Calculated properties

CsPSSe₂ (Immm, orthorhombic), -0.8% strain applied along the [100] axis; MS1; theoretical lowest direct band-gap energy E_dir: 1.961 eV
ZrTe₂ (zirconium ditelluride) (R-3m, rhombohedral), +0.5% isotropic strain within the (0001) plane; BEEF-vdW; frequency of the lowest Γ-point optical mode (negative values denote imaginary frequencies): 93.03 cm⁻¹
CrB-type yttrium monosilicide, -1.5% strain applied along the [010] axis; optPBE-vdW (remark: without LO-TO splitting); ω_max(Γ): 332 cm⁻¹
hafnium thorium iodide (HfThI₈) (I-4m2, tetragonal); HSE; frequency of the lowest Γ-point optical mode (negative values denote imaginary frequencies): 15.80 cm⁻¹